First-principles data

Formula	Space group	Method	Result	expt.
pyrite-type CdO2	-	DFT-HSE06	density 6.377 g/cm³; mean nearest-neighbour distance 1.744 Å; lattice parameter a 5.318 Å; average nearest-neighbor distance around Cd (CN = 6) 2.316 Å	a = 5.313 Å (cubic)
SrInSiH	P3m1	DFT-HSE06	density 4.483 g/cm³; mean nearest-neighbour distance 2.272 Å; lattice parameter a 4.391 Å; unit-cell edge length c 5.137 Å; mean distance between the silicon site and the 3 closest atoms 2.610 Å	-
ZnGe	Cmc21	DFT-r2SCAN	density 5.727 g/cm³; mean nearest-neighbour distance 2.490 Å; lattice parameter a 2.675 Å; lattice parameter b 8.331 Å; unit-cell edge length c 7.183 Å; mean distance between the zinc site and the 4 closest atoms 2.550 Å	-
Sc3SeS	P2/m	DFT-r2SCAN	density 3.934 g/cm³; mean nearest-neighbour distance 2.624 Å; lattice parameter a 6.361 Å; lattice parameter b 3.656 Å; unit-cell edge length c 9.178 Å; lattice parameter β (conventional cell) 103.4 °	-
IrPd3Al4	P4/mmm	DFT-r2SCAN	density 9.182 g/cm³; mean nearest-neighbour distance 2.626 Å; lattice parameter a 2.975 Å; unit-cell edge length c 12.65 Å; mean radius of the first coordination shell around the aluminum site 2.741 Å	-
BaTl2S4	Cccm	DFT-r2SCAN	density 5.453 g/cm³; mean nearest-neighbour distance 2.612 Å; lattice parameter a 6.775 Å; lattice parameter b 10.89 Å; unit-cell edge length c 11.13 Å; mean distance between the sulfur site and the 2 closest atoms 2.576 Å	-
ScLiSSe	R3m	DFT-r2SCAN	density 3.181 g/cm³; mean nearest-neighbour distance 2.479 Å; lattice parameter a 3.813 Å; unit-cell edge length c 20.27 Å; mean distance between the lithium site and the 4 closest atoms 2.553 Å	-
MgLu2RhO6	R-3	DFT-r2SCAN	density 8.284 g/cm³; mean nearest-neighbour distance 2.029 Å; lattice parameter a 5.480 Å; unit-cell edge length c 13.25 Å; mean distance between the rhodium site and the 6 closest atoms 1.987 Å	-